First-principles data

According to r²SCAN, tetragonal AlGa$_6$Mg (No. 123) has a mass per unit volume of 5.14 g cm⁻³.

In experiments on Mn7C3 (Pnma), the density is 7.35 g/cm³ (X-ray density). According to r²SCAN, orthorhombic Mn$_7$C$_3$ (No. 62) has a mass per unit volume of 6.83 g cm⁻³.

According to r²SCAN, tetragonal Sn$_3$PtY (No. 107) has a mass per unit volume of 8.38 g cm⁻³.

According to r²SCAN, tetragonal Ir$_3$TiLa$_2$Ge$_4$ (No. 115) has a mass per unit volume of 10.3 g cm⁻³.

According to r²SCAN, cubic InPdIrMg (No. 216) (remark: elastically unstable) has a mass per unit volume of 11.3 g cm⁻³.

According to r²SCAN, tetragonal RuNbLaGe$_2$ (No. 119) has a mass per unit volume of 8.03 g cm⁻³.

At the r²SCAN level, tetragonal Sn$_4$AlAg$_3$Ba$_2$ (No. 115) shows a mass per unit volume of 6.85 g cm⁻³.

At the r²SCAN level, YZn4Si2 (Cmmm) (remark: elastically unstable) shows a mass per unit volume of 5.88 g cm⁻³.

At the r²SCAN+rVV10 level, tetragonal Rb$_2$TeI$_6$ shows a mass per unit volume of 4.59 g cm⁻³.

At the r²SCAN level, orthorhombic Ga$_3$YSrO$_7$ (No. 35) shows a mass per unit volume of 5.01 g cm⁻³.

According to r²SCAN, La2NiPt3As4 (P-4m2) has a mass per unit volume of 10.5 g cm⁻³.

According to r²SCAN, triclinic Bi$_9$Si$_6$O$_{26}$ (No. 1) has a mass per unit volume of 7.03 g cm⁻³.

According to r²SCAN, monoclinic WMg$_2$N$_3$ (No. 15) has a mass per unit volume of 6.44 g cm⁻³.

According to r²SCAN, rhombohedral GaInNb$_6$ (No. 148) has a mass per unit volume of 8.58 g cm⁻³.

At the r²SCAN level, Ba3BiRuIrO9 (Cc) shows a mass per unit volume of 7.78 g cm⁻³.

As measured, Cu2O (cubic, Pn-3m) has a density of 6 g/cm³. At the r²SCAN level, cubic Cu$_2$O (No. 227) (remark: elastically unstable) shows a mass per unit volume of 3.24 g cm⁻³.

According to r²SCAN+rVV10, monoclinic HgNO$_4$H (No. 14) (remark: elastically unstable) has a mass per unit volume of 5.73 g cm⁻³.

At the r²SCAN level, CuPdSe4 (C2/m) shows a mass per unit volume of 6.89 g cm⁻³.

According to r²SCAN+rVV10, orthorhombic C$_{12}$H$_{12}$EuNaO$_{12}$ (No. 20) has a mass per unit volume of 2.24 g cm⁻³.

At the r²SCAN level, orthorhombic Ga$_9$Pd$_2$Y$_3$ (No. 71) shows a mass per unit volume of 7.31 g cm⁻³.

At the r²SCAN level, monoclinic FeMgY$_4$ (No. 12) shows a mass per unit volume of 4.29 g cm⁻³.

At the r²SCAN+U level, monoclinic Mn$_7$LaO$_{12}$ (No. 12) shows a mass per unit volume of 5.65 g cm⁻³.

According to r²SCAN, tetragonal Al$_4$AuBa$_2$Si$_3$ (No. 115) has a mass per unit volume of 5.01 g cm⁻³.

At the r²SCAN level, monoclinic IrZnCaO$_5$ (No. 15) shows a mass per unit volume of 6.36 g cm⁻³.